Calculated properties

At the r2SCAN+rVV10 level, TaPdGe (P4/nmm) (remark: doubtful: it includes the strain energy of another functional's geometry) shows an energy of formation of -0.20 eV per atom.
At the r²SCAN level, ScAlN2 (P4/mmm) (-1.5% biaxial strain parallel to (100)) shows a calculated band gap of 1.03 eV.
According to GGA-PBEsol, a sheet of SnGeBi4S8 has a mean electron mass of 0.15 electron masses.
At the LDA level, FeNi3CuAl3 (P4mm) shows a density of states within about 0.2 eV of the Fermi level of 0.485 states/eV per atom.
At the BLYP level, SiGe5N8 (Pm) (-3% biaxial strain in the (001) plane) shows a calculated smallest direct gap of 2.804 eV.
According to WC, Mg2SiO4 (Fd-3m) has a lowest optical phonon at the zone centre (negative if imaginary) of 198.3 cm⁻¹.
At the r²SCAN level, HfWC2 (R-3m) shows a lattice constant a of 3.165 Å, a lattice constant c of 15.55 Å, a density of 14.26 g/cm³, a mean distance to the nearest neighbour of 2.223 Å, a shortest distance from W to its first shell of neighbours of 2.205 Å and a longest distance from W to its first shell of neighbours of 2.205 Å.
According to GGA-PBEsol, La2AuGe3Si3 (Amm2) has a longest distance from Si to its first shell of neighbours of 2.435 Å.
At the PET-OMat-S (machine-learned potential) level, LaYO3 (Cm) (-1% biaxial strain parallel to (001)) shows an energy relative to the unstrained cell of 2.316 meV/atom and a mean in-plane stress, positive in tension of -2.389 GPa.
According to PW91, a freestanding sheet of AlOCl has an electron affinity of 1.99 eV.
At the rigid-ion Morse (force field) level, cubic BaSnO3 (Pm-3m) (+2% biaxial strain parallel to (111)) shows an energy relative to the unstrained cell of 10.62 meV/atom and a mean in-plane stress, positive in tension of 5.881 GPa.
According to GGA-PBEsol, PtPdGeSi (P21/m) has a calculated band gap of 0.00 eV.
According to HSE06@PBE, Zn3S2Se (P3m1) (+4.5% biaxial strain parallel to (0001)) has a calculated band gap of 2.35 eV.
At the MACE-MPA-0 (machine-learned potential) level, BaWP2O8 (C2/m) shows a volume of 15.0 Å³ per atom.
According to GGA-PBE, CdZnO2 (Pmc21) (uniaxially strained by +1% along [001]) has a volume of 14.5 Å³ per atom.
As measured, unstrained WO3 (P21/c) has a smallest direct gap of 3.5 eV (direct optical gap, photoelectrochemical). According to PBE+SOC, WO3 (P4/nmm) (-1.5% biaxial strain parallel to (100)) has a calculated smallest direct gap of 0.569 eV.